compound	case	theory	remark	result
silver interstitial in amorphous Na2Si2O5	q = +2, ensemble mean over amorphous models, lowest-energy site in each	r2SCAN	this method missed its lab check; a learned potential made the glass	distance from Ag to its nearest neighbor 2.05 Å
amorphous In-Ga-Zn oxide (In:Ga:Zn = 4:1:1)	O atom (neighbours In at 2.08 Å (which has 5 O), In at 2.10 Å (5 O), In at 2.13 Å (6 O); 2.52 Å from the defect) at an O vacancy holding one H (charge +1; as H on metal; the missing O was bonded to 3 In and 1 Zn; nearest metals In at 2.0 Å, In at 2.2 Å, Zn at 2.3 Å, In at 2.4 Å and Zn at 3.2 Å)	r2SCAN	not checked against measurements; a learned potential made the glass; without the cell's charged background, about 0.2 eV higher per unit of positive charge; with the core hole its sign may differ	ΔEB(O 1s, initial state) with respect to the pristine-film O average 0.46 eV; O 1s binding energy shift without final-state effects, relative to the same atom in the absence of the defect 0.35 eV